{"formula": "La3Rh4Sn4", "sg": "Immm, no. 71", "xc": "r2SCAN", "La 5d electron count per atom (filled states)": 2.1, "barycentre of the filled part of the La 5d band referenced to the Fermi energy [eV]": -2.49, "La 4f electron count per atom (filled states)": 0.2, "barycentre of the filled part of the La 4f band referenced to the Fermi energy [eV]": -1.70, "Rh 4d electron count per atom (filled states)": 8.5, "barycentre of the filled part of the Rh 4d band referenced to the Fermi energy [eV]": -2.26}
{"formula": "Ba5Zn2", "sg": "C2/c", "xc": "r2SCAN", "Ba 5d partial density of states at the Fermi level per eV per Ba atom": 0.93, "Zn 3d partial density of states at the Fermi level per eV per Zn atom": 0.003}
{"formula": "ZrTiCS", "sg": "P-3m1, no. 164", "xc": "r2SCAN", "reflectance at 450 nm [%]": 36, "reflectance at 550 nm [%]": 44, "reflectance at 633 nm [%]": 50, "reflectance at 650 nm [%]": 50}
{"formula": "Sc7NCl12", "sg": "R-3, no. 148", "xc": "r2SCAN", "Sc 3d electron count per atom (filled states)": 1.7, "barycentre of the filled part of the Sc 3d band referenced to the Fermi energy [eV]": -3.09, "N 2p electron count per atom (filled states)": 4.2, "barycentre of the filled part of the N 2p band referenced to the Fermi energy [eV]": -4.67, "Cl 3p electron count per atom (filled states)": 5.4, "barycentre of the filled part of the Cl 3p band referenced to the Fermi energy [eV]": -5.81}
{"formula": "ordered Ge0.4375Si0.5625", "sg": "P1, no. 1", "xc": "r2SCAN + spin-orbit coupling", "split-off energy Δso [eV]": 0.16, "valence-band spin-splitting energy [meV]": 0.00, "spin splitting ΔCB [meV]": 1}
{"formula": "Sr2CoZnN", "sg": "P4/mmm, no. 123", "xc": "r2SCAN", "mean Bader basin volume V_Bader of Sr [Å³]": 19.5, "mean Bader basin volume V_Bader of Co [Å³]": 20.2, "mean Bader basin volume V_Bader of Zn [Å³]": 31.9, "mean Bader basin volume V_Bader of N [Å³]": 14.8}
{"formula": "CaIr4Bi12", "sg": "Im-3, no. 204", "xc": "r2SCAN+rVV10", "elastic modulus c11 [GPa]": 170, "elastic modulus c12 [GPa]": 46.1, "elastic modulus c44 [GPa]": 29.6}
{"formula": "Zr2MoB6", "sg": "P6/mmm, no. 191", "xc": "r2SCAN", "shear modulus μ [GPa]": 209, "modulus of elasticity [GPa]": 495, "Poisson's ratio (μ)": 0.18, "mass per unit volume [g/cm³]": 6.50, "bulk modulus of elasticity [GPa]": 259, "A^U": 0.21}